Calculated properties

formula & case & theory & remark & energy of the crystal that it was cut from relative to the bulk monoclinic (P21/c) phase [meV per cation] \\
\hline
a free-standing (101) film of 8 cation layers cut from polar orthorhombic (Pca21) ZrO2 & polar axis c, bare & r2SCAN on r2SCAN+rVV10 geometries & not checked against measurements & 50.0 \\
unsupported 8-cation-layer HfO$_{2}$ (100) slab cleaved from the tetragonal P42/nmc phase & indexing cell 3.6 Å × 3.6 Å × 5.2 Å, HF uptake of 3 per 37 Å² per side & one-shot HSE06 on r2SCAN+rVV10 orbitals and geometries & not checked against measurements & 155.5 \\
a free-standing (001) film of 3 cation layers cut from polar orthorhombic (Pca21) Hf0.5Zr0.5O2 & polar axis c, Hf and Zr in alternate planes, bare & r2SCAN on r2SCAN+rVV10 geometries & not checked against measurements & 55.3 \\